Computed values

We ran r2SCAN on an O atom (bonded to 1 In and 2 Ga; to 2 In and 2 Ga without the defect; 2.91 Å from the defect) at an O vacancy (charge 0; the missing O was bonded to 2 In and 2 Ga; nearest metals In at 1.8 Å, Ga at 1.8 Å, In at 2.1 Å, Ga at 2.3 Å and Ga at 3.7 Å) in amorphous In-Ga oxide (In:Ga = 2:1) (remark: such values missed their lab check; a learned potential made the glass) and found that its oxygen-17 quadrupolar coupling C_Q is -3.63 MHz and its ηQ is 0.73.
We ran PBEsol on an isolated Mn adatom at the A-type step (square microfacet) of Ti(0001) (remark: the same calculation in r2SCAN+rVV10 missed its lab check on metal adatoms; the adatom is metastable, as it's lower once it enters or rearranges the surface; the program warned about an electronic state; functionals disagree on its spin) and found that its adsorption energy at the step foot, relative to the free atom (negative = bound) is -4.412 eV.
When a N3≡Ga• dangling bond near the SiO2/GaN polar-face interfaces (0.7 Å into the GaN from interface 1, the Ga face, (0001), of GaN against SiO2, total charge 0, reaction: Ga• + HCl → Ga-Cl + H) is calculated with HSE06 (remark: one path at one site in one model; the released atom ends up bonded, not free; an end point may not be fully relaxed; the path dips below its start; not checked against measurements), the EIS − E(DB⁰) − E(HCl, gas) is 0.79 eV.
When the gas-phase oxidative addition Ir(EtCp)(CO) + CH3CH2I → Ir(C2H5)(EtCp)I(CO) is calculated with transition-state theory with Eckart tunneling on ωB97M-V//ωB97X-D3(BJ) (remark: this method missed its lab check on rates; needs a change of spin, so may be far slower; overstated, as the saddle lies below the reactants; may be far slower at low pressure; a path in another spin may be far faster; strong spin-orbit coupling is left out; backside and radical paths weren't searched), the common logarithm of the limiting high-pressure second-order rate constant in cm³/(molecule·s) at 100 °C via the singlet pathway is -13.0, the common logarithm of the limiting high-pressure second-order rate constant in cm³/(molecule·s) at 200 °C via the singlet pathway is -13.7, the common logarithm of the limiting high-pressure second-order rate constant in cm³/(molecule·s) at 300 °C via the singlet pathway is -14.1 and the common logarithm of the limiting high-pressure second-order rate constant in cm³/(molecule·s) at 400 °C via the singlet pathway is -14.4.
When the band of the antisymmetric deformation of CH3 bonded to Si (4 modes per cell) at the reacting site before the step O-H* + SiMe3(NMe2) → O-SiMe3* + HNMe2 on (101)-oriented α-cristobalite SiO2 with 2.4 O–TMS and 2.4 OH surface groups per 100 Å² (1.6 nm² cell) is calculated with rev-vdW-DF2 (remark: not checked against measurements; one of several forms of this termination), the IR intensity per cell from the dynamic dipole normal to the surface is 2.9 km/mol.
We ran RPBE at r2SCAN's lattice on a phosphorus substitutional on gallium in gallium(III) arsenide (GaAs) (charge +2, Td symmetry) and found that its P–As separation averaged over 4 neighbours of the defect's phosphorus atom (64-site supercell, single-k-point sampling) is 2.388 angstrom.
When a free-standing 1.12 nm thick (101) film of CuAl2 (I4/mcm) (18 atomic layers, both faces Al-terminated and cut 0.34 Å above the next Cu layer, with 4.3 F atoms/nm² adsorbed in an ordered layer on the top face, 300 K, current along [010]) is calculated with r2SCAN (remark: not checked against measurements), the ballistic conductance per width G/W at -0.2 eV relative to the Fermi level is 9.05 G₀/nm, the ballistic conductance per width G/W at -0.1 eV relative to the Fermi level is 7.70 G₀/nm, the ballistic conductance per width G/W at +0.1 eV relative to the Fermi level is 7.51 G₀/nm and the ballistic conductance per width G/W at +0.2 eV relative to the Fermi level is 7.31 G₀/nm.
When a (V_N + 2F) defect near the interface of SiO2 on the polar surfaces of Al0.25Ga0.75N (1.3 Å into the Al0.25Ga0.75N from interface 1, the metal face, (0001), of Al0.25Ga0.75N against SiO2) is calculated with r2SCAN (remark: one site in one model; shallow levels aren't counted; includes a wider rearrangement of the stack; the defect moves or rebonds away from this site; its depth differs with its charge), the stable defect charge at EF − EV = 0, with EV that of Al0.25Ga0.75N is 1 e and the q(EF = E_CBM), Al0.25Ga0.75N is -1 e.
We ran ωB97X-D3(BJ) on the homogeneous gas-phase protolytic reaction between TiCl4 and HBr producing TiBrCl3 and HCl and found that its S(TS) − S(separated reactants) at 298 K and 1 bar on the singlet spin surface is -125.8 J/(mol K) and its zero-point energy correction to the activation enthalpy from separated reactants (singlet pathway) is -2.8 kJ mol⁻¹.
We ran DLPNO-CCSD(T)/CBS//B3LYP-D4 plus ωB97M-V/SMD solvation on aqueous-phase Si–N bond cleavage by H2O in the silicon nitride model cluster Si(NH2)3-NH2 (1 further explicit water, in pure water, associative path) (remark: this method missed its lab check; ωB97M-V's Si-N barriers are far below those from measured etch rates) and found that its largest free energy barrier at 25 °C measured from the reactants or any preceding minimum is 98.2 kJ mol⁻¹ and its log10 of the reaction rate per bond in 1/s from the Eyring equation for pure water at 25 °C is -4.4.
When the platinum-arsenic pair (Pt_{Si}–As_{Si}) in elemental silicon (Si) (net spin 1 μB at charge 0 and 2 μB at charge -1) is calculated with DD-r2SCAN + one-dimensional multiphonon theory with HSE06 coupling (remark: the spin is unsure; such values missed their lab check badly, and real capture can be far faster), the direct non-radiative multiphonon capture cross-section for electrons at 300 K, defect initially in charge state 0 is 1.9e-15 cm².
When the second activated complex formed as water breaks the Si–O bond of Si(OH)F2-OSiH3 (a cluster mimicking SiO2) in an aqueous medium (4 further explicit waters, in pure water, associative path; at this point: H transfer) is calculated with B3LYP-D4/C-PCM, the Si(central)–O(leaving) bond length is 1.678 angstrom and the unsigned wavenumber of the imaginary mode is 480 1/cm.